First-principles data

LDA gives an isolated sheet of ZrNbSe₄ [P2/m] (number of layers: 2) an electron work function of 5.35 eV.

r2SCAN predicts that the (110) surface of Ru4Ni [Immm] (8.6 Å film) has an electron work function of 5.05 eV.

r2SCAN predicts that the (0001) Sr₂Ca₂Zn₃ surface [R3̄m] (film 8.8 angstroms in thickness) has an electron work function of 2.34 eV.

SG4 predicts that the (001) Au₆Ag₅Cu surface [Immm] (film 12.1 angstroms in thickness) has an electron work function of 4.51 eV.

BEEF-vdW predicts that the (101̄1) Sc₂Hf₃N₄ surface [P3̄m1] (film 10.8 angstroms in thickness) has an electron work function of 3.63 eV.

r2SCAN gives the (110) Ti₅WMn₄ surface [P4/mmm] (film 6.3 angstroms in thickness) (remark: doubtful) an electron work function of 4.47 eV.

HSEsol+SOC gives the (100) Ni₃Cu₂Ga surface [Cmmm] (film 3.7 angstroms in thickness) an electron work function of 4.86 eV.

r2SCAN+rVV10 predicts that the (001) TaCo₂B₄ surface [Immm] (film 12.4 angstroms in thickness) has an electron work function of 5.10 eV.